Within r2SCAN, ordered YHf0.75Zr0.25Pb (space group C2/m) is found to have a mass density of 9.445 g/cm^3, a mean NN distance of 3.123 angstrom, an a-axis lattice constant of 6.194 angstrom, a unit-cell parameter b of 16.60 angstrom, a c of 6.194 angstrom and a conventional-cell β of 90.42 deg.
Within r2SCAN, ordered GaP0.125As0.375Sb0.5 (space group R3m) is found to have a mass density of 5.308 g/cm^3, a mean NN distance of 2.508 angstrom, an a-axis lattice constant of 4.160 angstrom, a c of 81.44 angstrom and a mean Ga-site bond distance (CN = 4) of 2.549 angstrom.
Y2RuNi3 (space group R-3m) was studied in r2SCAN, where its mass density equals 8.032 g/cm^3, its mean NN distance equals 2.679 angstrom, its a-axis lattice constant equals 5.042 angstrom, its c equals 12.81 angstrom and its mean Ru-site bond distance (CN = 6) equals 2.585 angstrom.
MgPbSSe (space group P4/mmm) was studied in r2SCAN, where its mass density equals 5.829 g/cm^3, its mean NN distance equals 2.852 angstrom, its a-axis lattice constant equals 4.136 angstrom, its c equals 5.705 angstrom and its mean Pb-site bond distance (CN = 6) equals 2.900 angstrom.
Within PBEsol, GdTi2Mn3 (space group P4/mmm) (remark: not the ground state) is found to have a mass density of 7.806 g/cm^3, a mean NN distance of 2.605 angstrom, an a-axis lattice constant of 3.059 angstrom, a c of 9.496 angstrom and a mean Gd-site bond distance (CN = 14) of 3.022 angstrom.
Within HSE06, Mg2ZnCd3Se4Te2 (space group Cm) is found to have a mass density of 4.824 g/cm^3, a mean NN distance of 2.609 angstrom, an a-axis lattice constant of 22.70 angstrom, a unit-cell parameter b of 4.353 angstrom, a c of 7.550 angstrom and a conventional-cell β of 109.4 deg.
CaCuSiGe2 (space group I4mm) was studied in r2SCAN, where its mass density equals 5.046 g/cm^3, its mean NN distance equals 2.552 angstrom, its a-axis lattice constant equals 4.309 angstrom, its c equals 9.819 angstrom and its mean Cu-site bond distance (CN = 5) equals 2.438 angstrom.
AgCuBr6 (space group R-3) was studied in r2SCAN (remark: doubtful), where its mass density equals 5.005 g/cm^3.
MoAl (space group Cmmm) was studied in r2SCAN, where its mass density equals 6.752 g/cm^3, its mean NN distance equals 2.691 angstrom, its a-axis lattice constant equals 3.295 angstrom, its unit-cell parameter b equals 4.313 angstrom, its c equals 4.255 angstrom and its mean Mo-site bond distance (CN = 12) equals 2.811 angstrom.
Ta2VFeCo2 (space group C2/m) was studied in r2SCAN, where its mass density equals 12.55 g/cm^3, its mean NN distance equals 2.472 angstrom, its a-axis lattice constant equals 8.061 angstrom, its unit-cell parameter b equals 4.877 angstrom, its c equals 4.679 angstrom and its conventional-cell β equals 122.5 deg.
Be4Se3O (space group Amm2) was studied in r2SCAN, where its mass density equals 4.026 g/cm^3, its mean NN distance equals 1.952 angstrom, its a-axis lattice constant equals 3.463 angstrom, its unit-cell parameter b equals 8.531 angstrom, its c equals 8.068 angstrom and its mean O-site bond distance (CN = 4) equals 1.820 angstrom.
Within r2SCAN, stannite Zn2CuInS4 (space group I-42m) is found to have a mass density of 4.457 g/cm^3, a mean NN distance of 2.335 angstrom, an a-axis lattice constant of 5.454 angstrom, a c of 10.96 angstrom and a mean bond length at the Zn site for 4-fold coordination of 2.345 angstrom.
Cd2InBiO6 (space group R3) was studied in HSE06, where its mass density equals 8.111 g/cm^3, its mean NN distance equals 2.125 angstrom, its a-axis lattice constant equals 5.617 angstrom, its c equals 14.49 angstrom and its mean In-site bond distance (CN = 6) equals 2.180 angstrom.
Within r2SCAN, Li2AcAlTe3S (space group Cm) is found to have a mass density of 5.047 g/cm^3, a mean NN distance of 2.544 angstrom, an a-axis lattice constant of 8.508 angstrom, a unit-cell parameter b of 10.49 angstrom, a c of 6.463 angstrom and a conventional-cell β of 128.8 deg.
Within r2SCAN, chalcopyrite MgSnAs2 is found to have a mass density of 4.402 g/cm^3, a mean NN distance of 2.617 angstrom, an a-axis lattice constant of 6.087 angstrom, a c of 11.93 angstrom and a mean bond length at the Sn site for 4-fold coordination of 2.619 angstrom.
ordered Ca0.25Sr0.75S (space group P4/mmm) was studied in HSE06, where its mass density equals 3.382 g/cm^3, its mean NN distance equals 2.931 angstrom, its a-axis lattice constant equals 4.217 angstrom, its c equals 11.90 angstrom and its mean Ca-site bond distance (CN = 6) equals 2.954 angstrom.
K2MgGeS4 (space group I-42m) was studied in r2SCAN, where its mass density equals 2.629 g/cm^3, its mean NN distance equals 2.509 angstrom, its a-axis lattice constant equals 7.740 angstrom, its c equals 6.397 angstrom and its mean bond length at the S site for 2-fold coordination equals 2.361 angstrom.
Within rVV10, WHfSe3Te (space group P3m1) is found to have a mass density of 8.235 g/cm^3, a mean NN distance of 2.700 angstrom, an a-axis lattice constant of 3.544 angstrom, a c of 26.94 angstrom and a mean Hf-site bond distance (CN = 6) of 2.784 angstrom.
Within r2SCAN, ordered ScSb0.5As0.5 (space group R-3m) is found to have a mass density of 5.185 g/cm^3, a mean NN distance of 2.804 angstrom, an a-axis lattice constant of 3.997 angstrom, a c of 19.90 angstrom and a mean Sb-site bond distance (CN = 6) of 2.924 angstrom.
AgRbK2OI2 (space group I4mm) was studied in r2SCAN, where its mass density equals 3.721 g/cm^3, its mean NN distance equals 2.631 angstrom, its a-axis lattice constant equals 5.557 angstrom, its c equals 15.65 angstrom and its mean first-shell distance ⟨R⟩ for the Ag site equals 2.068 angstrom.
CdHgMg4S6 (space group P3m1) was studied in HSE06, where its mass density equals 3.518 g/cm^3, its mean NN distance equals 2.475 angstrom, its a-axis lattice constant equals 4.083 angstrom, its c equals 19.70 angstrom and its mean Mg-site bond distance (CN = 4) equals 2.466 angstrom.
Within r2SCAN, La2Sn3SiSb2 (space group Fmmm) is found to have a mass density of 7.023 g/cm^3, a mean NN distance of 3.318 angstrom, an a-axis lattice constant of 9.035 angstrom, a unit-cell parameter b of 9.725 angstrom, a c of 9.748 angstrom and a mean bond length at the Sn site for 12-fold coordination of 3.361 angstrom.
Sc2CoAl8 (space group P4/mmm) was studied in r2SCAN, where its mass density equals 3.364 g/cm^3, its mean NN distance equals 2.672 angstrom, its a-axis lattice constant equals 4.093 angstrom, its c equals 10.74 angstrom and its mean Sc-site bond distance (CN = 12) equals 2.891 angstrom.
Within HSE06, In4N2S2Se (space group C2/m) is found to have a mass density of 5.782 g/cm^3, a mean NN distance of 2.301 angstrom, an a-axis lattice constant of 12.74 angstrom, a unit-cell parameter b of 3.767 angstrom, a c of 9.811 angstrom and a conventional-cell β of 129.7 deg.
Na5H3F2 (space group C2/m) was studied in r2SCAN, where its mass density equals 1.995 g/cm^3, its mean NN distance equals 2.328 angstrom, its a-axis lattice constant equals 11.02 angstrom, its unit-cell parameter b equals 3.324 angstrom, its c equals 8.145 angstrom and its conventional-cell β equals 119.5 deg.
Within r²SCAN+rVV10, ordered ZrS1.5Te0.5 (space group P3m1) is found to have a mass density of 4.532 g/cm^3, a mean NN distance of 2.621 angstrom, an a-axis lattice constant of 3.744 angstrom, a c of 12.26 angstrom and a mean first-shell distance ⟨R⟩ for the Zr site of 2.568 angstrom.
Within r2SCAN, Li3Zn (space group Fm-3m) is found to have a mass density of 2.190 g/cm^3, a mean NN distance of 2.769 angstrom, an a-axis lattice constant of 6.394 angstrom and a mean Zn-site bond distance (CN = 8) of 2.769 angstrom.
Within r2SCAN, BaSnF6 (space group Fm-3m) (+0.8% biaxial strain in the (001) plane) is found to have a mass density of 3.194 g/cm^3, a mean NN distance of 2.051 angstrom, a minimum first-shell distance around Ba of 2.581 angstrom, a longest Ba bond length in the first coordination shell of 2.619 angstrom and a strain along the (001) plane normal of -0.134 %.
PbAl2S4 (space group I422) was studied in HSE06, where its mass density equals 3.968 g/cm^3, its mean NN distance equals 2.386 angstrom, its a-axis lattice constant equals 7.433 angstrom, its c equals 5.900 angstrom and its mean Pb-site bond distance (CN = 8) equals 3.150 angstrom. In experiments on PbAl2S4 (tetragonal), the density is 4.08 g/cm³ (X-ray density).
Within r2SCAN, VGaF6 (space group R-3) is found to have a mass density of 4.060 g/cm^3, a mean NN distance of 1.896 angstrom, an a-axis lattice constant of 5.003 angstrom, a c of 13.28 angstrom and a mean V-site bond distance (CN = 6) of 1.939 angstrom.
Within r2SCAN, TiCo2ZnGe2 (space group P-3m1) is found to have a mass density of 7.852 g/cm^3, a mean NN distance of 2.434 angstrom, an a-axis lattice constant of 3.940 angstrom, a c of 5.921 angstrom and a mean Ti-site bond distance (CN = 14) of 2.886 angstrom.
ullmannite-type IrBiTe was studied in r2SCAN, where its mass density equals 12.40 g/cm^3, its mean NN distance equals 2.706 angstrom, its a-axis lattice constant equals 6.567 angstrom and its mean Te-site bond distance (CN = 4) equals 2.741 angstrom. Measurements on IrBiTe (pyrite type, Pa-3) find a density of 12.79 g/cm³ (298 K, X-ray density).